First-principles data

Crystal  Symmetry  Case  Theory  Result  experimental value
BaCoO2  P3121  bands: r2scan  DFT (r2SCAN)  bandwidth W of the frontier d states 2.39 eV; maximum hopping amplitude t_max of the frontier d bands 0.400 eV; energy spread of the frontier d-orbital levels 0.99 eV  -
Ba₂CaMoO₆  I4/m  -  hybrid DFT (HSE06)  computed min. direct gap 3.56 eV  -
As₂Ba₄O  I4mm  -  hybrid DFT (HSE06)  computed band gap 1.3 eV  -
AgF₆Ta  P4₂/mcm  -  DFT (PBE)  ρ 5.23 g/cm3; energy above the convex hull of competing phases -69 meV per atom; cohesion energy 4.93 eV/atom  -
NaMo3Te3  P63/m  -  DFT (r2SCAN)  formation energy per atom -0.5 eV/atom  -
VWC2  P63/mmc  -  DFT (r2SCAN)  maximum magnetic moment on an individual atom 0.72 μ_B; Js 0.00 T; magnitude of the spin polarization at the Fermi level 0.0 %; energy of the lowest non-ferromagnetic order relative to the ferromagnetic state -5.2 meV per magnetic atom  -
AlCoSi  P4mm  -  DFT (r2SCAN)  maximum magnetic moment on an individual atom 0.59 μ_B; Js 0.00 T; magnitude of the spin polarization at the Fermi level 0.0 %; energy of the lowest non-ferromagnetic order relative to the ferromagnetic state -1 meV per magnetic atom  -
AgCuS  Cmcm  -  AFQMC on cohesion (against r²SCAN+rVV10)  auxiliary-field quantum Monte Carlo correction to the cohesive energy -0.33 eV/atom  -
Ag₃KS₂  P3̄m1  -  hybrid DFT (HSE06)  total magnetic moment per atom 0.0 Bohr magnetons per atom  -
Co₄Ni  R3̄m  double counting: fixed, kelvin: 600  PBEsol+DMFT at 600 K with a fixed double counting, paramagnetic  PM-state E_gap (DMFT) 0.0 eV; m*/m_band (DMFT) 3.7; γ_DMFT per f.u. 247.0 mJ/(mol K²); max. long-lived local moment mz (DMFT, PM phase) 1.2 μ_B; largest equal-time local moment along one axis in DMFT 1.75 μ_B  -
C₂CsGaN₄  I4/mcm  -  hybrid DFT (HSE06)  computed min. direct gap 4.60 eV  -
OsSbZr  F4̄3m  -  DFT (PBE)  ρ 10.33 g/cm3; energy above the convex hull of competing phases 123 meV per atom; cohesion energy 6.13 eV/atom; electronic DOS g(EF) 1.41 per eV per atom  -
C₂CeMg₂  P3̄m1  -  DFT (r2SCAN)  ρ 4.71 g/cm3; energy above the convex hull of competing phases 141 meV per atom; cohesion energy 4.57 eV/atom  -
Bi₂CsCuSe₄  Cmc2₁  -  DFT (PBE)  ρ 6.25 g/cm3; energy above the convex hull of competing phases 28 meV per atom; cohesion energy 3.01 eV/atom  -
H₂PtTi₂  I4/mmm  -  rev-vdW-DF2  total magnetic moment per atom 0.0 Bohr magnetons per atom  -
Be3BrF5  C2  -  DFT (r2SCAN)  computed band gap 6.3 eV  -
Bi₂Cl₂F₂O  P1̄  -  r²SCAN+rVV10  energy above the convex hull of competing phases 45 meV per atom  -
ordered W₀.₅Mo₀.₅Si₂  Cccm  -  DFT (r2SCAN)  ρ 8.13 g/cm3; energy above the convex hull of competing phases 37 meV per atom; electronic DOS g(EF) 0.032 per eV per atom  -
Cr₂O₄Si  Fddd  -  r²SCAN+U  degree of spin polarisation of a current flowing in the best direction 0.0 %; largest altermagnetic splitting between spin-up and spin-down bands 0.00 eV; mean altermagnetic band splitting 0.000 eV; energy of the lowest non-altermagnetic order relative to the lowest altermagnetic order -2.4 meV per magnetic atom  -
CuO₄S  C2/c  -  DFT (r2SCAN)  formation energy per atom -1.2 eV/atom  CuO4S (orthorhombic, Pnma): formation enthalpy = -771.4 kJ/mol
S₂TlY  P6₃/mmc  -  hybrid DFT (HSE06)  total magnetic moment per atom 0.0 Bohr magnetons per atom  -
Cl₁₂Mn₇  P3̄m1  -  r²SCAN+U+rVV10  computed min. direct gap 2.42 eV  -
RhPdGa  Pnma  -  DFT (r2SCAN)  total magnetic moment per atom 0.0 Bohr magnetons per atom  -
CeFeSi  P4/nmm  spin-unpolarized  DFT (r2SCAN)  formation energy per atom -0.4 eV/atom  -